Calculated properties

We ran hybrid DFT (HSE06) on the (010) surface plane of AgHgSI (P2₁2₁2₁, #19) (7.6 Å thick layer) and found that its EA is 3.6 eV.